DFT results

| Formula | Case | Method | Remark | Result |
|---|---|---|---|---|
| TiN(111), with a full layer of NH in the places of the next N | B atom (in BCl2; bonded to 2 Cl, and to N of the surface) of the adsorbed product of the step N-H* + BCl3 → N-BCl2* + HCl, coverage 1.08 per nm² | r2SCAN ΔSCF on r2SCAN+rVV10 geometries | its lab check passed, but had no case like this; an idealized termination; the product may have lower forms | BE(B 1s) relative to the Fermi edge with single-line experimental calibration 191.47 eV |
| clean β-Ga$_{2}$O$_{3}$(010) surface | B atom (in B2H5; bonded to 4 H and B) of reacted B2H6 (split into B2H5 (on O) and H (on Ga)), 0.73 nm⁻² coverage | r2SCAN ΔSCF on r2SCAN+rVV10 geometries | its lab check passed, but had no case like this; the surface is metastable, as it has a lower form; other products may be lower | BE(B 1s) relative to E$_{vac}$ of the surface prior to adsorption (single-line experimental calibration) 195.44 eV |